Simulation summary

4H-SiC (P6<sub>3</sub>mc), Cd substituting for Si (Cd<sub>Si</sub>), 4H polytype, charge -1, spin 1/2, on the hexagonal site of Si, about C1 symmetry, nucleus: C with 4 Si at 1.88 to 1.89 Å, 2.87 Å from the atom with the most spin; HSE06; A(¹³C) principal value (smallest in magnitude) 4.43 MHz; middle principal component of the carbon-13 HFC tensor (ordered by magnitude) 4.59 MHz; principal ¹³C hyperfine coupling constant of largest magnitude 30.0 MHz; part of the ¹³C hyperfine constant a<sub>iso</sub> due to core-electron spin polarization -9.51 MHz